DFT results

Crystal  Symmetry  Theory  Result
Cu3Al intermetallic  I4/mmm  WC  volume per atom 11.9 Å³/atom
Al4PAs2Sb  R3m  PBEsol  B_0 69 GPa